First-principles data

ThNBr (space group P4/nmm)
functional: PBEsol
remark: doubtful: it relaxed to a cell whose proportions differ from the given one's by over 8%
static dielectric constant: 21

ordered Al0.5Ga0.5P0.5As0.5 (space group No. 160), superlattice with a 1 + 1 repeat
functional: PBEsol
remark: doubtful
static dielectric constant: 12

B1 cesium bromide
functional: PBEsol
static dielectric constant: 6
measured: CsBr (Pm-3m): static permittivity = 6.51 (298 K, at 1 MHz)

ordered AlSb0.5As0.5 (space group No. 115), superlattice with a 1 + 1 repeat
functional: PBEsol
remark: doubtful
static dielectric constant: 13

PtTiSi (space group No. 216)
functional: LDA
static dielectric constant: 23

LaYO3 (space group P-3m1), 2 + 2 superlattice
functional: PBE
remark: doubtful
static dielectric constant: 28
measured: LaYO3 (Pnma): static permittivity = 29 (film, La2O3 and Y2O3 combined 1:1)